[SevenNet-l3i5 (machine-learned potential)] PtW3Nb2 in Cmmm, no. 65: enthalpy of formation = -0.12 eV atom⁻¹
[DFT-PBEsol] NpSi3 in P4/mmm, no. 123: enthalpy of formation = -0.31 eV atom⁻¹